First-principles data

Within r2SCAN, the point defect Cr_Ti (3-fold site) in hexagonal titanium(II) oxide (#189) (1 of 18 replaced) (remark: doubtful: differences from other cells or methods may come from unequal k-meshes, smearings or other settings) is found to have a highest spin moment of any atom of 2.530 μ_B.